[ωB97X-D3(BJ)] gaseous GeF2Br⁻, singlet, anion of: bromodifluorogermyl radical: harmonic frequency ω_1 (of 6 modes, lowest first) = 140 cm-1, harmonic frequency ω_2 (of 6 modes, lowest first) = 151 cm-1, harmonic frequency ω_3 (of 6 modes, lowest first) = 232 cm-1, harmonic frequency ω_4 (of 6 modes, lowest first) = 256 cm-1, harmonic frequency ω_5 (of 6 modes, lowest first) = 560 cm-1, harmonic frequency ω_6 (of 6 modes, lowest first) = 591 cm-1
[GGA-PBEsol] Al (Fm3̄m, no. 225), [110] compression with full transverse and shear relaxation: σ_true (compression positive) at compressive strain ε = 12% = 25.1 GPa
[rev-vdW-DF2] dissociation of adsorbed CO₂ into adsorbed CO and O on O-precovered Mo(110) (6.2 O atoms per nm²), 1.12 nm² surface supercell (remark: this method missed its lab check on clean surfaces' barriers; the layer rearranges into a higher form than its reference, and a lower one may exist): forward barrier E_a,fwd, referenced to the adsorbed reactant = 0.27 eV, reverse activation energy relative to the separately adsorbed products = 1.78 eV, change in apparent activation energy relative to the clean surface, both measured from the gas phase = 0.64 eV
[rev-vdW-DF2] reaction Mo(C6H6)* → Mo(cyclo[CCHCHCHCHCH])* + H* on Si-terminated tetragonal MoSi2(112): C-H separation at the saddle point for the dissociating bond = 1.84 Å, magnitude of the imaginary frequency at the transition state in the rigid-slab approximation = 762 cm-1, total net Bader charge of the adsorbed species in the TS geometry = -0.26 e, ZPE correction to the forward barrier = -0.20 eV
[r²SCAN+rVV10] Hf(NEtMe)4 adsorbed on α-cristobalite SiO2(101) with 2.4 OSiMe3 and 2.4 OH per nm², coverage 0.61 per nm², intact (remark: one of several forms of this termination): q_ads (Bader, net) = 0.01 e, vacuum energy level shift on adsorption = 0.08 eV
[r²SCAN+rVV10] a shorted capacitor of wurtzite Al0.67Sc0.33N (0001) between Al(111) electrodes, 8 cation planes thick, ordered alloy with zigzag chains of the rarer cation, fcc Al strained to fit the film, abrupt single-domain model, with 1/3 N added for each outermost cation at its top interface, polarized toward the top interface (remark: not checked against measurements; an electrode reconstructed): out-of-plane polarization at the film center normalized to the bulk value = 100 %
[r²SCAN+rVV10] amorphous SiBCN network in which 8% of the atoms are hydrogen (simulation cell Si₂₈B₂₄N₅₄C₈H₁₀), reaction B-N + HF → B-F + H-N of one molecule with one B-N bond, single typical site: bond length 1.43 Å, B under attack with 3 N neighbors, departing N with 3 B neighbors and angles to the bond of 111° and 123° (remark: the glass is a bond-switching model; this glass's gap and easiest reactions may be those of defects): ΔE_ZPE (free gas + empty glass → pre-reactive complex) = 0.06 eV
[PBEsol + non-self-consistent spin-orbit coupling on rescaled r²SCAN geometries] Ta (Im3̄m, no. 229), freestanding 2.34 nm (110) film, 10 ML, T = 300 K, I ∥ [001] (remark: not checked against measurements): ballistic conductance per unit width = 51.4 G₀/nm, specific ballistic conductance G_b/A = 1.71 ×10¹⁵ S/m², ratio of ballistic conductance per cross-sectional area to that of the bulk = 0.920, σ/σ_bulk (same constant τ) = 0.816
[r²SCAN-D4//ωB97X-D3(BJ)] the gas-phase dissociation MgCl(OH) → MgCl + OH (remark: not checked against measurements): bond dissociation energy (BDE) at 0 K = 4.44 eV
[rev-vdW-DF2//r²SCAN+rVV10] Cu₂O(100) surface bearing 5.6 bridging OH groups per nm², representing the native oxide of copper, reaction C6H11* + H2O → C6H12O + H* at a full inhibitor layer of 3-hexyne (bound by hexyne + H* → C6H11*; 2.8 per nm²), 1.43 nm² surface unit cell (remark: r2SCAN+rVV10 missed its lab check on layers' densities and losses): final-state energy with products adsorbed, relative to reactants at infinite separation = -0.59 eV, ΔE, separated reactants → separated products = 1.32 eV, net reaction energy with reactants and products at infinite separation and the surface annealed = 0.37 eV, ΔE_des (gaseous product) = 1.91 eV
[RPBE on r²SCAN geometries] Cu₃Pd (Pm3̄m, no. 221), (111) SISF, fault vector 1/3[1̄1̄2] (remark: the same calculation in r2SCAN missed its lab check): fault energy per unit area = -20.7 mJ/m²
[r²SCAN] amorphous InGaZnO₄ with a low mass density of 4.75 g cm⁻³, O atom (bonded to 3 In and 1 Zn; 3.39 Å from the defect) at interstitial H (charge -1; as a hydroxyl; nearest metals Zn at 2.4 Å, In at 2.7 Å, In at 2.8 Å, Zn at 2.9 Å and In at 2.9 Å) (remark: such values missed their lab check; a learned potential made the glass; metals trap two of the electrons, and in HSE06 such forms are almost never as stable as charge +1; includes a lasting rearrangement of the glass): ¹⁷O C_Q = -2.61 MHz, EFG asymmetry parameter η = 0.82